DFT results

monoclinic CsSbO₂ in C2/c, No. 15, (131̄) slab
functional: r2SCAN
surface energy: 0.23 J/m2

orthorhombic lithium magnesium nitride, (201) slab
functional: r2SCAN
surface energy: 1.02 J/m2

tetragonal AgAu₇Al₂ in I4/mmm, No. 139, (110) slab
functional: r2SCAN
surface energy: 0.94 J/m2

rhombohedral Bi₃InSe₆ in R3m, No. 160, (0001) slab
functional: r2SCAN+rVV10
surface energy: 0.15 J/m2